{"formula": "Cu2NI(100) slab", "sg": "#5", "case": "slab thickness = 7.0 Å", "xc": "PBE+D4", "remark": "doubtful", "work function φ [eV]": 5.50}
{"formula": "YbMg2Sb2", "sg": "P-3m1", "case": "(0001) surface, 22.2 Å film", "xc": "r2SCAN+D3(BJ)", "remark": "doubtful: it includes the strain energy of another functional's geometry", "surface energy [J/m^2]": 0.74}